First-principles data

compound	symmetry	functional	enthalpy of mixing ΔH_mix from the P42/mnm end members ZnTe and CdTe [meV per atom]
Zn3CdTe4	Amm2	bond-order (force field)	12.41